First-principles data

formula & space group & case & theory & result \\
\hline
CsGdIr$_{4}$Si$_{4}$(001) slab & P4/mmm, no. 123 & - & r2SCAN & specific surface energy 0.35 J/m2 \\
Lu$_{5}$Ag$_{2}$Sb(001) slab & I4/mcm, no. 140 & - & r2SCAN+rVV10 & specific surface energy 1.25 J/m2 \\
kesterite copper cadmium germanium sulfide & I$\bar{4}$, no. 82 & H interstitial (H$_{i}$) & the study of a defect (r2SCAN+rVV10, against HSE06's band edges) & defect formation enthalpy at mid-gap E$_{F}$ under the growth conditions most favourable to the defect 1.69 eV \\
Rb$_{2}$LuHfO$_{3}$N(001) slab & Pnma, no. 62 & - & r2SCAN+rVV10 & VBM depth below vacuum (semi-local functional) 1.78 eV; electron affinity χ from a semilocal functional -1.11 eV \\
GeTa$_{2}$O$_{6}$ & C2/c, no. 15 & - & r2SCAN & heat of formation -2.69 eV atom⁻¹ \\
KNa$_{5}$(C$_{2}$O$_{4}$)$_{3}$($\bar{1}$31) slab & P$\bar{1}$, no. 2 & terminated at a different atomic plane & r2SCAN+rVV10 & specific surface energy 0.48 J/m2 \\
ordered Ge$_{0.5}$Si$_{0.5}$O$_{2}$ & C222$_{1}$, no. 20 & - & PBEsol & density 3.13 g cm⁻³; E$_{compound}$ − E$_{competing}$ phases 61 meV atom⁻¹ \\
CsScTe4 & C2/c & - & r2SCAN+rVV10 & heat of formation -0.89 eV atom⁻¹ \\
Ta$_{4}$Ag$_{3}$Al$_{4}$C$_{2}$ & Pm, no. 6 & - & r2SCAN & V/N 15.3 A^3/atom \\
Rb$_{4}$NaVWO$_{4}$F$_{8}$(111) slab & Cm, no. 8 & - & r2SCAN+rVV10 & specific surface energy 0.44 J/m2 \\
Ca$_{6}$Pd$_{16}$Al$_{7}$ & Fm$\bar{3}$m, no. 225 & - & r2SCAN & elastic shear modulus 44 GPa; elastic modulus (E) 116 GPa \\
KCoGa2 & Cmme & - & r2SCAN & heat of formation -0.01 eV atom⁻¹ \\
TaNb3In10 & Amm2 & - & r2SCAN & heat of formation -0.10 eV atom⁻¹ \\
La$_{4}$AlN$_{3}$ & P4mm, no. 99 & - & r2SCAN & heat of formation -1.25 eV atom⁻¹ \\
B$_{5}$C$_{2}$N$_{5}$ & Pmma, no. 51 & - & r2SCAN & density 2.19 g cm⁻³; E$_{compound}$ − E$_{competing}$ phases 60 meV atom⁻¹; cohesive energy 6.93 eV atom⁻¹ \\
NaCu$_{3}$Hf$_{2}$O$_{6}$ & C2/m, no. 12 & - & optB86b-vdW & density 6.76 g cm⁻³; E$_{compound}$ − E$_{competing}$ phases 36 meV atom⁻¹ \\